Calculated properties

BaPbSn2O6 [Fm-3m]; GGA-PBEsol (remark: doubtful); mh* (harmonic average over directions) 1.131 m0
ordered MoS1.25Te0.75 [Pm]; PBE+D3(BJ) (remark: doubtful: the gap is so narrow that the bands may be inverted); mh* (harmonic average over directions) 0.876 m0
Al2GaNb3N8 [Pm]; LDA; mh* (harmonic average over directions) 1.296 m0; mixing energy relative to Ga3Nb3N8 and Al3Nb3N8 in the P-6 structure 0.013 meV/atom
HfZrGeTiO8 [I-4]; GGA-PBEsol; mh* (harmonic average over directions) 2.046 m0; GH 50.17 GPa; aggregate Young's modulus Y (VRH) 139.9 GPa; single-crystal elastic constant C11 398.1 GPa; single-crystal elastic constant C12 183.6 GPa; single-crystal elastic constant C13 127.9 GPa
SnSi2C3 [Cmc21]; GGA-PBEsol; mh* (harmonic average over directions) 0.629 m0; GH 144.3 GPa; aggregate Young's modulus Y (VRH) 346.1 GPa; ω_max(Γ) of the simulation cell 823.7 cm^-1; mixing energy relative to SiC and SnC in the P63mc structure 16.79 meV/atom
ordered W0.5Mo0.5S1.5Se0.5 [Pm], sheet, 1L nanosheet; optB86b-vdW; mh* (harmonic average over directions) 0.533 m0
ordered Sn0.25Ge0.125Si0.625 [Amm2]; r2SCAN+rVV10 (remark: doubtful: the gap is so narrow that the bands may be inverted); mh* (harmonic average over directions) 0.148 m0
SbPO4 (antimony phosphate) [P21/m], sheet, 1L nanosheet; r2SCAN+D3(BJ); mh* (harmonic average over directions) 1.346 m0
ordered GaSe0.5S0.5 [P3m1]; PBE+D3; mh* (harmonic average over directions) 0.365 m0
NaSbSSe [R3m]; GGA-PBE (remark: doubtful); mh* (harmonic average over directions) 0.698 m0
YScAlN3 [P3m1]; LDA (remark: doubtful: the gap is so narrow that the bands may be inverted); mh* (harmonic average over directions) 0.421 m0
δ-gallium selenide [P63mc], sheet, 1L nanosheet; rev-vdW-DF2; mh* (harmonic average over directions) 2.824 m0
W3MoS7Te [Cm], sheet, 1 layer; r2SCAN+D3(BJ) (remark: doubtful); mh* (harmonic average over directions) 0.471 m0
W2MoS4Se2 [Cm]; rev-vdW-DF2; mh* (harmonic average over directions) 0.682 m0
Ga2AlNP2 [Cm]; GGA-PBE; mh* (harmonic average over directions) 0.502 m0; GH 59.08 GPa; aggregate Young's modulus Y (VRH) 147.2 GPa; ν_VRH 0.246; empirically estimated Vickers hardness 8.921 GPa
PbGeTi2O6 [I4mm]; vdW-DF; mh* (harmonic average over directions) 0.879 m0; ω_max(Γ) of the simulation cell 820.8 cm^-1
ordered ZnSn0.5Si0.5O3 [R3]; SCAN; mh* (harmonic average over directions) 2.119 m0
Pb2SnSeTe2 [Imm2]; revTPSS (remark: doubtful: the gap is so narrow that the bands may be inverted); mh* (harmonic average over directions) 0.095 m0
BiSbI6 [P312]; LDA; mh* (harmonic average over directions) 0.962 m0; GH 8.64 GPa; aggregate Young's modulus Y (VRH) 22.32 GPa; single-crystal elastic constant C11 33.58 GPa; single-crystal elastic constant C12 12.20 GPa
Cu2InAlO4 [P-3m1]; GGA-PBEsol (remark: doubtful); mh* (harmonic average over directions) 2.843 m0
ordered PbSe0.5S0.5, sheet; optB88-vdW; mh* (harmonic average over directions) 0.173 m0
ordered ZnIn0.5Al1.5O4 [Cm]; GGA-PBE (remark: doubtful); mh* (harmonic average over directions) 2.055 m0
YSc2In2N5 [I4mm]; GGA-PBE; mh* (harmonic average over directions) 0.342 m0; GH 106.4 GPa; aggregate Young's modulus Y (VRH) 264.0 GPa; single-crystal elastic constant C11 335.9 GPa; single-crystal elastic constant C12 64.95 GPa
ordered MoS1.5Se0.5 [Pm], sheet, 2 layers thick; LDA; mh* (harmonic average over directions) 1.122 m0